| Formula | Case | Theory | Remark | Result |
|---|---|---|---|---|
| gas-phase proton-transfer reaction Ti(CH3)Cl3 + H2O2 → Ti(CH3)(OOH)Cl2 + HCl | - | transition-state theory with Eckart tunneling on ωB97M-V//ωB97X-D3(BJ) | this method missed its lab check on rates | log10 of the reaction probability per collision (100 °C, high-pressure limit) -8.8; log10 of the reaction probability per collision (200 °C, high-pressure limit) -8.1; log10 of the reaction probability per collision (300 °C, high-pressure limit) -7.6; log10 of the reaction probability per collision (400 °C, high-pressure limit) -7.3 |
| gas-phase proton-transfer reaction RhF6 + CH3OH → Rh(CH3O)F5 + HF | - | transition-state theory with Eckart tunneling on ωB97M-V//ωB97X-D3(BJ) | this method missed its lab check on rates; in ωB97M-V at 300 °C it's limited by collisions, so only an upper bound; a structure keeps a stray imaginary mode; needs a change of spin, so may be far slower; overstated, as the saddle lies below the reactants | log10 of the reaction probability per collision (100 °C, quartet path, high-pressure limit) 0.0; log10 of the reaction probability per collision (200 °C, quartet path, high-pressure limit) 0.0; log10 of the reaction probability per collision (300 °C, quartet path, high-pressure limit) 0.0; log10 of the reaction probability per collision (400 °C, quartet path, high-pressure limit) 0.0 |
| the gas-phase ligand exchange Cu(P(CH3)3)(acac) + AlCl3 → Cu(P(CH3)3)Cl + Al(acac)Cl2 | acac: acetylacetonate | transition-state theory with Eckart tunneling on ωB97M-V//ωB97X-D3(BJ) | not checked against measurements; in ωB97M-V at 300 °C it's limited by collisions, so only an upper bound; a lower saddle may exist; overstated, as the saddle lies below the reactants | log10 of the reaction probability per collision (100 °C, high-pressure limit) 0.0; log10 of the reaction probability per collision (200 °C, high-pressure limit) 0.0; log10 of the reaction probability per collision (300 °C, high-pressure limit) 0.0; log10 of the reaction probability per collision (400 °C, high-pressure limit) 0.0 |
| the gas-phase protolysis MoH2(EtCp)2 + HI → MoH(EtCp)2I + H2 | - | transition-state theory with Eckart tunneling on ωB97M-V//ωB97X-D3(BJ) | this method missed its lab check on rates | log10 of the reaction probability per collision (100 °C, high-pressure limit) -14.2; log10 of the reaction probability per collision (200 °C, high-pressure limit) -12.1; log10 of the reaction probability per collision (300 °C, high-pressure limit) -10.6; log10 of the reaction probability per collision (400 °C, high-pressure limit) -9.6 |